Computed values

## tungsten-doped R3m InGaZnO4 with a dopant concentration of 3.1×10²¹ cm⁻³ (25% of the indium sites), Ga/Zn layer-ordered crystal, periodic neutral dopants, pristine r2SCAN cell, no SOC
r2SCAN results
remark: not checked against measurements; dopant states pin the Fermi level, so the carrier count is an estimate
doping-induced valence band edge shift (aligned at the host cores): -0.013 eV
valence-band-edge spectral weight after doping: 98 %
tungsten character of the valence band edge: 0.2 %
VBM spin splitting (minority − majority): 0.007 eV
change in CBM energy due to doping, with the host atom cores as reference: 0.111 eV
spectral weight retained by the conduction band edge: 82 %

## hydroxylated m-HfO2(-111) (2.3 nm⁻² terminal OH, 2.3 nm⁻² bridging OH) with 6.1 nm⁻² adsorbed HCl, removal of one surface atom as H2O(g), lateral cell area of 1.31 nm²
RPBE//r²SCAN+rVV10 results
remark: not checked against measurements; an upper bound
removal energy of the most easily removed site found, with surface species providing any ligands: 0.63 eV

## Cl_Se point defect in suspended monolayer 1T-ZrSe2
HSE06 results
remark: a carrier spreads over the cell; such sites, shapes and spins missed their lab check
total spin moment, charge state 0: 1 μ_B
d_NN(Cl–Zr), q = 0: 2.74 Å
net Bader charge of Cl in the 0 charge state: -0.75 e

## gaseous CoF(NH2), name: amidofluorocobalt
r²SCAN-D4//ωB97X-D3(BJ) results
remark: not checked against measurements
first VDE of the corresponding monoanion: 1.72 eV

## hexagonal La2O3 [P-3m1], Zr on La's site, net spin 1 μB at charge 0 and 0 μB at charge -1
DD-r²SCAN + one-dimensional multiphonon theory with HSE06 coupling results
remark: such values missed their lab check badly, and real capture can be far faster
direct NMP electron capture cross section, 300 K, charge state 0: 3.8e-14 cm²

## a-InZnO (In:Zn = 2:1), O atom (bonded to 3 In and 1 Zn at 1.97 to 2.18 Å), non-defective cell, melt-quench realization 1
HSE06 on r²SCAN geometries results
remark: such values missed their lab check; a learned potential made the glass
¹⁷O quadrupolar coupling constant C_Q: -1.53 MHz

## amorphous HfOF2, ligand transfer F* + SiCl4 → Cl* + SiFCl3, which hands Cl to a top Hf atom (originally bonded to 6 F), 1.39 nm² cell
r²SCAN+rVV10 results
remark: not checked against measurements; one site of one small amorphous model
E_ads before reaction (negative = bound): -0.71 eV
overall reaction energy, separated reactants to separated products: -0.15 eV
reaction energy to the adsorbed products, referenced to the separated reactants, excluding desorption: -0.54 eV
reaction energy of the product desorption step: 0.40 eV
reaction energy with the surface in its lowest-energy configuration found, separated reactants to separated products: -0.28 eV

## anti-aligned HfS2 bilayer with a lateral offset midway between those of AbC AcB and AbC BaC stacking, ε_biaxial = -2%, registry given bottom first, anions in caps
optB86b-vdW results
remark: not checked against measurements; sensitive to the choice of valence shells
total energy relative to the AbC AcB stacking: 11.10 meV per unit cell
vdW gap d_vdW (atomic plane to atomic plane): 3.095 Å

## tetragonal (P42/nmc) ZrO2 with La on 12.5% of the cation sites, Si on 6.25% of the cation sites and compensating vacancies on 3.12% of the O sites, stress-free, one quasi-random Zr26La4Si2O62 cell
r²SCAN+rVV10 results
remark: the tetragonal cell is distorted, and is tetragonal only on average
CN_eff(La): 7.6
mean bond length at La sites: 2.433 Å
CN_eff(Zr): 6.6
mean bond length at Zr sites: 2.154 Å
CN_eff(Si): 4.0
mean bond length at Si sites: 1.642 Å

## the intrinsic stacking fault on (111) in a random fcc Cu0.917Pt0.083 alloy, without segregation
r2SCAN results
remark: rough
out-of-plane expansion at the fault: 0.02 Å

## gas-phase dissociation MoO(acac)⁺ → Mo(acac) + O⁺, acac: acetylacetonato
ωB97M-V//ωB97X-D3(BJ) results
remark: not checked against measurements; a ground state's spin is unsure
D(0 K): 14.46 eV

## amorphous In-Zn oxide (In:Zn = 1:3), Zn atom (neighbours O at 1.92, 1.93 and 2.03 Å; nearest metal Zn at 2.59 Å; 1.8 Å from the defect) with the most spin in its sphere at an O vacancy (charge +1; the missing O was bonded to 2 In and 2 Zn; nearest metals Zn at 1.8 Å, Zn at 2.3 Å, In at 2.4 Å, In at 2.6 Å and Zn at 2.8 Å)
r2SCAN results
remark: not checked against measurements; a learned potential made the glass; it may ionize in a larger cell; the isotropic part lacks core polarization; this form is never the stable one in HSE06
⁶⁷Zn isotropic hyperfine parameter A_iso: 320 MHz
⁶⁷Zn HFC tensor principal value of least magnitude: 311 MHz
⁶⁷Zn hyperfine principal value (intermediate in magnitude): 312 MHz
zinc-67 principal hyperfine parameter A of largest magnitude: 337 MHz